Calculations on HfCl4 adsorbed on a full inhibitor layer of methanethiol (bound by MeSH → CH3S* + ½ H2; 6.3 per nm²) on clean Ru(0001) (in-plane cell area 1.57 nm²) with transition-state theory on rev-vdW-DF2//r²SCAN+rVV10 (remark: not checked against measurements; the inhibitors move aside, over an unknown barrier; with estimated vibrations) yield an Arrhenius activation energy of molecular desorption at 250 °C of 0.69 eV, a log10 of the rate constant for non-dissociative desorption in s⁻¹ at 150 °C of 9.4, a log10 of the rate constant for non-dissociative desorption in s⁻¹ at 250 °C of 11.0 and a log10 of the rate constant for non-dissociative desorption in s⁻¹ at 350 °C of 12.0. Calculations on WF6 adsorbed on a full inhibitor layer of aniline (bound by aniline + OH* → C6H6N* + H2O; 4.5 per nm²), less one molecule per cell, on a-Al₂O₃ (7.2 OH/nm²) (in-plane cell area 1.11 nm²) with transition-state theory on r²SCAN+rVV10 (remark: not checked against measurements; one patch of a glass that a learned potential made; the slab has a lower form; with estimated vibrations) yield an Arrhenius activation energy of molecular desorption at 400 °C of 0.80 eV, a log10 of the attempt frequency for molecular desorption in s⁻¹ at 400 °C of 17.7, a log10 of the rate constant for non-dissociative desorption in s⁻¹ at 250 °C of 10.0, a log10 of the rate constant for non-dissociative desorption in s⁻¹ at 400 °C of 11.7 and a log10 of the rate constant for non-dissociative desorption in s⁻¹ at 550 °C of 12.8. With transition-state theory on r²SCAN+rVV10, we obtain for HfCl4 adsorbed on a full inhibitor layer of butyltrihydroxysilane (bound by Si(nBu)(OH)3 + H* → SiC4H11O2* + H2O; 2.8 per nm²) on a-SiO₂ (4.1 OH/nm²) (in-plane cell area 1.45 nm²) (remark: not checked against measurements; one patch of a glass that a learned potential made; the slab has a lower form; with estimated vibrations) an Arrhenius activation energy of molecular desorption at 250 °C of 1.64 eV, a log10 of the attempt frequency for molecular desorption in s⁻¹ at 250 °C of 17.4, a log10 of the rate constant for non-dissociative desorption in s⁻¹ at 150 °C of -2.1, a log10 of the rate constant for non-dissociative desorption in s⁻¹ at 250 °C of 1.6 and a log10 of the rate constant for non-dissociative desorption in s⁻¹ at 350 °C of 4.2. With transition-state theory on r²SCAN+rVV10, we obtain for dicarbonyl(cyclopentadienyl)(ethyl)ruthenium adsorbed on clean W(110) (in-plane cell area 1.13 nm²) an Arrhenius activation energy of molecular desorption at 250 °C of 4.55 eV, a log10 of the attempt frequency for molecular desorption in s⁻¹ at 250 °C of 20.9, a log10 of the rate constant for non-dissociative desorption in s⁻¹ at 150 °C of -33.3, a log10 of the rate constant for non-dissociative desorption in s⁻¹ at 250 °C of -22.9, a log10 of the rate constant for non-dissociative desorption in s⁻¹ at 350 °C of -15.9 and a log10 of the rate constant for non-dissociative desorption in s⁻¹ at 450 °C of -10.9. Calculations on bis(cyclopentadienyl)dihydridomolybdenum adsorbed on β-Si₃N₄(0001) slab carrying 6.0 OH and 6.0 NH surface groups per nm² (in-plane cell area 1.50 nm²) with transition-state theory on ωB97M-V//r²SCAN+rVV10 (remark: not checked against measurements; the slab has a lower form) yield an Arrhenius activation energy of molecular desorption at 250 °C of 0.83 eV, a log10 of the rate constant for non-dissociative desorption in s⁻¹ at 150 °C of 7.3, a log10 of the rate constant for non-dissociative desorption in s⁻¹ at 250 °C of 9.2, a log10 of the rate constant for non-dissociative desorption in s⁻¹ at 350 °C of 10.5 and a log10 of the rate constant for non-dissociative desorption in s⁻¹ at 450 °C of 11.4. Calculations on PCl3 adsorbed on a-HfO₂ (6.7 OH/nm²) (in-plane cell area 1.19 nm²) with transition-state theory on r²SCAN+rVV10 (remark: not checked against measurements; one patch of a glass that a learned potential made) yield an Arrhenius activation energy of molecular desorption at 250 °C of 0.68 eV, a log10 of the attempt frequency for molecular desorption in s⁻¹ at 250 °C of 16.3, a log10 of the rate constant for non-dissociative desorption in s⁻¹ at 150 °C of 8.1, a log10 of the rate constant for non-dissociative desorption in s⁻¹ at 250 °C of 9.7, a log10 of the rate constant for non-dissociative desorption in s⁻¹ at 350 °C of 10.8 and a log10 of the rate constant for non-dissociative desorption in s⁻¹ at 450 °C of 11.5.